second transition state in the aqueous oxidation of the Si-Si bond of SiH2(OH)-Si(SiH3)2GeH3 (a cluster model of SiGe) by HO2⁻, 3 further explicit waters, etchant at 1 mol/L, multistep oxidation; at this point: Si-O forms, Si-Si breaks, O-O breaks and H transfer; ωB97M-V/SMD//B3LYP-D4; Si-Si Wiberg bond order (bond to the leaving group): 0.60; net atomic charge of the silicon centre from intrinsic atomic orbitals: 1.09 e; charge of the departing Si atom in the intrinsic atomic orbital basis: -0.18 e
transition state in the aqueous oxidation of the Si-Si bond of SiH3-SiH3 (a cluster model of silicon) by peracetic acid, 3 further explicit waters, etchant at 1 mol/L, one-step oxidation; at this point: 2 Si-O bonds form, Si-Si breaks, O-O breaks and H transfer; ωB97M-V/SMD//B3LYP-D4; Si-Si Wiberg bond order (bond to the leaving group): 0.78; net atomic charge of the silicon centre from intrinsic atomic orbitals: 0.34 e; charge of the departing Si atom in the intrinsic atomic orbital basis: 0.61 e; Si-O WBO (bond being formed): 0.15